Computed values

Compound; Space group; System; Theory; Remark; Result
HfTa5C6; P4/mmm; -; SOGGA; -; electronic density of states near the Fermi level (within about 0.4 eV) 0.291 states/eV per atom
Sc3Co7Ga2; C2/m; -; DFT-r2SCAN; -; "electronic density of states near the Fermi level (within about 0.4 eV) 0.797 states/eV per atom; DOS spin polarization near EF -46.32 %; highest spin moment of any atom 1.756 μ_B"
YIrGa; Pnma; -; DFT (LDA); -; electronic density of states near the Fermi level (within about 0.4 eV) 0.592 states/eV per atom
Ga3Bi; P4mm; germanium substitutional on gallium (next to 4 Bi and 4 Ga), 1 in 24; HSE03; -; electronic density of states near the Fermi level (within about 0.4 eV) 0.416 states/eV per atom
ZrNb2WN4; P3m1; tantalum substitutional on niobium (site 1 of 2), 1 in 8; r2SCAN+SOC; -; electronic density of states near the Fermi level (within about 0.4 eV) 0.299 states/eV per atom
L21 NbRu2Al; -; cobalt substitutional on ruthenium, 1 in 16; HISS; doubtful; electronic density of states near the Fermi level (within about 0.4 eV) 0.213 states/eV per atom
Sr5RhAg2; P-1; -; DFT-HSE06; -; electronic density of states near the Fermi level (within about 0.4 eV) 0.531 states/eV per atom
PdNiGa; P4/nmm; iron substitutional on palladium, 1 in 8; HSE12; -; "electronic density of states near the Fermi level (within about 0.4 eV) 0.238 states/eV per atom; DOS spin polarization near EF -21.98 %; total spin magnetic moment of the cell 6.075 μ_B; highest spin moment of any atom 3.549 μ_B"
Ag7In2Ga2Sn; Cmmm; Pt substituting for Ag (next to 8 Ag and 4 Sn), 1 in 14; DFT (LDA); -; electronic density of states near the Fermi level (within about 0.4 eV) 0.311 states/eV per atom
Fe5NiB6; Amm2; -; BEEF-vdW; -; "electronic density of states near the Fermi level (within about 0.4 eV) 0.673 states/eV per atom; DOS spin polarization near EF -41.76 %; highest spin moment of any atom 1.105 μ_B"
Ga2AlN2As; Imm2; indium substitutional on aluminum, 1 in 5; r2SCAN+D4; -; electronic density of states near the Fermi level (within about 0.4 eV) 0.071 states/eV per atom
BaAuGe; P63/mmc; rubidium substitutional on barium, 25% Rb; DFT-PBEsol; -; electronic density of states near the Fermi level (within about 0.4 eV) 0.715 states/eV per atom
Ni6BSn2; Fm-3m; neutral antisite boron on the nickel sublattice, 36-atom cell; N12-SX; -; electronic density of states near the Fermi level (within about 0.4 eV) 0.360 states/eV per atom
Ca5LaAg4Ga2; Cmmm; close pair; TM; -; electronic density of states near the Fermi level (within about 0.4 eV) 0.697 states/eV per atom
Mg3Ru3Ga2B; P-62m; neutral antisite boron on the ruthenium sublattice, 27-atom cell; DFT-PBEsol; -; electronic density of states near the Fermi level (within about 0.4 eV) 0.367 states/eV per atom
CaRu6P4; P-6m2; neutral P vacancy (9-fold site), 33-atom cell; DFT (LDA); -; electronic density of states near the Fermi level (within about 0.4 eV) 0.786 states/eV per atom